compound  symmetry  case  theory  ionisation energy [eV]
monoclinic AlKS$_2$ (001) surface  No. 15  10.1 Å film  r2SCAN  5.9
CaPb2O2Cl2  -  sheet  HSE06  6.8
calcium metagermanate perovskite (001) surface  No. 62  7.9 Å film  vdW-DF  6.1
trigonal Bi$_2$Zn$_2$Ba (10$\bar{1}$1) surface  No. 164  3.6 Å film  r2SCAN  4.0
trigonal Ba$_2$NH (barium hydride nitride)  No. 164  (11$\bar{2}$0) surface, 3.9 Å film  r2SCAN  1.7
monoclinic SnPbSSe (010) surface  No. 11  6.3 Å film  LDA  4.8
trigonal Al$_2$EuGe$_2$ (11$\bar{2}$0) surface  No. 164  4.2 Å film  r2SCAN  3.8
MgZnS2  I-42d  (110) surface, 5.9 Å film  PBEsol  6.1